DFT results

crystal & symmetry & method & result \\
\hline
Ca₂OBr₂ & P2₁/m & G0W0@r2SCAN (with r2SCAN's spin-orbit coupling added) & calculated min. direct gap (G0W0, incl. SOC) 6.25 eV; calculated energy difference between the lowest direct and fundamental quasiparticle gaps (G₀W₀ including spin–orbit coupling) 0.00 eV \\
Ba₈Pb₃Bi₄PtO₂₄ & R-3 & r2SCAN+rVV10 & formation energy -1.99 eV per atom \\